DFT results

- perovskite-phase SrZrO3 with 1 magnesium and 2 tantalum co-substituted for zirconium in every 8 formula units, lowest arrangement found, stress-free, space group P-1, pseudocubic axes a ≤ b ≤ c: DFT (PBEsol) (remark: not checked against measurements) a-axis lattice constant 4.048 angstrom, b lattice parameter 4.051 angstrom, cell parameter along the c axis 4.059 angstrom, cell volume divided by the number of formula units 66.55 Å³, mean metal–anion–metal bridging angle between octahedra 157.6 degrees, largest deviation of α, β or γ from 90° 0.3 degrees
- perovskite SrHfO3 with 1 Ge for Hf in 8 formula units, stress-free, space group P-1, pseudocubic axes a ≤ b ≤ c: DFT-LDA (remark: not checked against measurements; functionals give different space groups) a-axis lattice constant 4.002 angstrom, b lattice parameter 4.005 angstrom, cell parameter along the c axis 4.009 angstrom, cell volume divided by the number of formula units 64.25 Å³, mean metal–anion–metal bridging angle between octahedra 158.3 degrees, largest deviation of α, β or γ from 90° 0.1 degrees
- polar o-Hf0.25Zr0.75O2 with 6.25% of the cations replaced by La and 1.56% of the O sites left vacant as compensation, stress-free, one quasi-random Zr23Hf7La2O63 cell: r²SCAN+rVV10 (remark: not checked against measurements) a-axis lattice constant 5.291 angstrom, unit-cell parameter b 5.077 angstrom, unit-cell edge c 5.118 angstrom
- polar orthorhombic Hf0.5Zr0.5O2 (Pca2₁) with N on 3.12% of anion sites, charge-compensated by vacancies on 1.56% of O sites, (111) film at +2% biaxial strain, one quasi-random Hf16Zr16O61N2 cell: DFT (PBEsol) (remark: not checked against measurements) a-axis lattice constant 5.293 angstrom, unit-cell parameter b 5.078 angstrom, unit-cell edge c 5.101 angstrom
- rock salt ZnO with Se on 8.33% of the anion sites, stress-free, Zn48O44Se4 cell: DFT-LDA (remark: not checked against measurements) a-axis lattice constant 4.366 angstrom
- rock salt ZnO with Se on 2.08% of the anion sites, stress-free, Zn48O47Se cell: DFT-LDA (remark: not checked against measurements) a-axis lattice constant 4.239 angstrom
- Ruddlesden-Popper Ba4Ti3O10, stress-free, space group Fmm2, the ideal Ruddlesden-Popper cell's axes a ≤ b: r²SCAN+rVV10 a-axis lattice constant 4.015 angstrom, b lattice parameter 4.015 angstrom, cell parameter along the c axis 29.118 angstrom, cell volume divided by the number of formula units 234.68 Å³
- perovskite-type BaTiO3/BaZrO3 superlattice with (001) interfaces, 3 and 1 cation planes in turn, stress-free, space group Pmc21, pseudocubic axes a ≤ b: DFT-LDA (remark: not checked against measurements) a-axis lattice constant 4.027 angstrom, b lattice parameter 4.027 angstrom, cell parameter along the c axis 3.971 angstrom, cell volume divided by the number of formula units 64.38 Å³, mean metal–anion–metal bridging angle between octahedra 170.9 degrees, largest deviation of α, β or γ from 90° 0.2 degrees